Simulation summary

Within PBE0-D3(BJ)//ωB97X-D3(BJ), the gas-phase protolysis SiH2Cl2 + HCOOH → SiHCl2OCHO + H2 (remark: the same calculation in ωB97M-V missed its lab check on activation energies) is found to have an activation enthalpy at 298 K (from separated reactants, singlet path) of 75.8 kJ/mol.
the gas-phase reaction AlH2(CH3) → AlH(CH2) + H2 was studied in optB88-vdW//PBE0-D3(BJ) (remark: the same calculation in ωB97M-V missed its lab check on main-group barriers), where its activation enthalpy at 298 K (one step) equals 262.0 kJ/mol.
Within r2SCAN-D4//ωB97X-D3(BJ), the gas-phase ligand exchange MoF6 + SiH(CH3)3 → MoHF5 + SiF(CH3)3 (remark: not checked against measurements; part of the path wasn't followed, so the barrier may be higher) is found to have an activation enthalpy at 298 K (from separated reactants, singlet path) of 54.7 kJ/mol.
Within CCSD(T)//ωB97X-D3(BJ), the gas-phase ligand-exchange reaction Zn(CH3)2 + Si2H6 → ZnH(CH3) + CH3SiH2SiH3 (remark: not checked against measurements; its basis overbinds saddles with such heavy atoms, so the barrier is probably too low) is found to have an activation enthalpy at 298 K (from separated reactants, singlet path) of 136.7 kJ/mol.